| compound | symmetry | system | theory | remark | result |
|---|---|---|---|---|---|
| orthorhombic GeNb3C3Sn | Amm2, #38 | - | HSE06 | - | calculated band-gap energy 0.00 eV |
| tetragonal MgYZn2In | I-4m2, #119 | - | r2SCAN | - | density of states within about 0.2 eV of the Fermi energy 0.424 states/eV per atom |
| monoclinic Na2Ga2SSe3 | C2, #5 | - | r2SCAN | - | ΔE_f -1.05 eV/atom |
| Al4N3P | Pm | - | LDA (VWN) | - | calculated band-gap energy 0.55 eV |
| orthorhombic Au2SiSe3 | Cmc2_1, #36 | - | r2SCAN | - | harmonic mean of the directional hole effective masses 0.796 m_e |
| tetragonal Sr2AlTaO6 | P4/mmm, #123 | - | PBEsol | - | ΔE_f -3.15 eV/atom |
| trigonal Cs2LiInCl6 | P-3m1, #164 | +1.5% uniaxial strain along [1-100], other dimensions held | r2SCAN+D3(BJ)-ATM | - | E_strained − E_unstrained 0.616 meV atom⁻¹; applied uniaxial stress (σ > 0 for tension) 0.455 GPa |
| monoclinic SnSSe | Cc, #9 | - | optB88-vdW | - | calculated min. direct gap 1.013 eV |
| rhombohedral Ba2Pt | R-3m, #166 | - | r2SCAN | doubtful: two programs disagree under PBEsol | mean nearest-neighbour distance 3.134 Å |
| rhombohedral TaWTiC3 | R3, #146 | - | PBEsol | - | lowest zone-center optical phonon frequency (negative if imaginary) 140.7 cm^-1 |
| monoclinic Ag2CdSiSe3Te | Cm, #8 | -3% biaxial strain in the (100) plane | HSE06 | without LO-TO splitting | highest-frequency Γ mode without LO–TO splitting 427 cm^-1 |
| hexagonal FePb | P6/mmm, #191 | - | r2SCAN | - | net magnetic moment μ 1.35 μB per atom |
| trigonal HfNbZnC | P-3m1, #164 | - | HISS | - | atomic volume 15.5 A^3/atom |
| rhombohedral UCdNAs | R-3m, #166 | - | r2SCAN | doubtful | atomic volume 19.5 A^3/atom |
| tetragonal KSr2NSe | P4/mmm, #123 | - | MS2 | - | calculated band-gap energy 0.00 eV |
| orthorhombic BaSrCa2I8 | Immm, #71 | - | HSE06 | - | calculated band-gap energy 4.43 eV |